Simulation summary

- Si-face 4H-SiC(0001) with 1 ML of H in on-top sites, O atom (in HO2; bonded to H and O) of reacted O3 (split into OH (with H from the slab, on Si) and HO2 (with H from the slab, on Si)), adsorbed at an areal density of 1.02/nm²: PBEsol ΔSCF on r2SCAN+rVV10 geometries (remark: not checked against measurements; other products may be lower; less sure, as electrons probably drifted into a level that the hole pulls down) BE(O 1s) − BE(O 1s, O bonded to O in O3 gas) -3.15 eV